According to AM05, MgYAg (space group P31m, #157) has an average DOS within approximately ±0.4 eV of the Fermi level of 0.862 states/eV per atom.
At the GGA-PBEsol level, LiCdPtSn (space group F-43m, #216) shows an average DOS within approximately ±0.4 eV of the Fermi level of 0.257 states/eV per atom.
According to r2SCAN meta-GGA, Ba2TiVS6 (space group P-3m1, #164) has an average DOS within approximately ±0.4 eV of the Fermi level of 0.344 states/eV per atom, a spin polarization around the Fermi energy of 63.17 % and a maximum site-projected spin moment of 0.838 μB.
According to GGA-PBE, LiAg (space group P3m1) has an average DOS within approximately ±0.4 eV of the Fermi level of 0.329 states/eV per atom.
According to DFT-LDA, Nb2W2S7Se (space group Pm) (remark: doubtful) has an average DOS within approximately ±0.4 eV of the Fermi level of 0.447 states/eV per atom.
According to GGA-PBEsol, Ga substituting for Si (8-fold site) in Pt3PdGe2Si2 (space group Pm, #6) (substitution level 1/8) has an average DOS within approximately ±0.4 eV of the Fermi level of 0.254 states/eV per atom.
At the r2SCAN meta-GGA level, PdNiGe2 (space group Pmn21) shows an average DOS within approximately ±0.4 eV of the Fermi level of 0.308 states/eV per atom.
According to GGA-PBE, a neutral native Ge interstitial in BaSrZn2Ge2 (space group P-6m2, #187) (cell size N_atoms = 24) has an average DOS within approximately ±0.4 eV of the Fermi level of 0.361 states/eV per atom.
At the GGA-PBEsol level, Mn substituting for Fe in C16 Zr2Fe (25% Mn doping) shows an average DOS within approximately ±0.4 eV of the Fermi level of 1.143 states/eV per atom.
According to GGA-PBE, a neutral Si vacancy defect (site 2 of 2) in TaTi3Si4 (space group Pmmm, #47) (cell size N_atoms = 32) has an average DOS within approximately ±0.4 eV of the Fermi level of 0.678 states/eV per atom.
At the DFT-LDA level, Sb substituting for Mo in Mo2CrN3 (space group P-6m2, #187) (25% Sb doping) shows an average DOS within approximately ±0.4 eV of the Fermi level of 0.506 states/eV per atom.
According to GGA-PBEsol, a neutral Ir vacancy defect in TaIrCo2 (space group P4/mmm, #123) (cell size N_atoms = 32) has an average DOS within approximately ±0.4 eV of the Fermi level of 0.902 states/eV per atom.